rhombohedral Al4C3 (R-3m); TPSS; calculated band gap 1.28 eV; vs experiment: band gap = 3.0 eV (approximate value)
trigonal AlGaScN3 (P3m1); GW (G0W0@PBEsol); calculated band gap 2.62 eV
half-Heusler PtLuSb; HSE06; calculated band gap 0.61 eV
CaF2-type CoSi2, at 15 gigapascals; vdW-DF-cx; calculated band gap 0.00 eV
rhombohedral YTlS2 (R-3m); HSE06@PBE; calculated band gap 1.98 eV
perovskite CdCsF3; HSE06@PBE; calculated band gap 5.33 eV
CrB-type YSi (Cmcm); PBEsol; calculated band gap 0.00 eV; vs experiment: band gap = 0 eV (metallic, no gap)
T2-Al2MgC2, at 2 gigapascals; HSE06@PBE; calculated band gap 2.50 eV
15R-SiC (R3m); GFN1-xTB (tight binding); calculated band gap 2.30 eV; vs experiment: band gap = 3.0 eV (15R, indirect)
tetragonal HfGeO4 (I41md); r2SCAN; calculated band gap 2.65 eV
hexagonal AgLi (P-6m2); r2SCAN; calculated band gap 0.00 eV
rhombohedral AlBN2 (R3m), biaxially strained by +0.8% in the (0001) plane; PBEsol; calculated band gap 3.06 eV